Simulation summary

formula, space group, system, method, result
AlN6Sc4Y, P4mm, -1% biaxial strain in the (001) plane, MACE-MPA-0 (machine-learned potential), strain energy Es 1.351 meV/atom; mean in-plane stress (negative in compression) -2.327 GPa
N6Ta3Ti2W, P3, +2.4% biaxial strain in the (0001) plane, rSCAN, calculated band gap 0.00 eV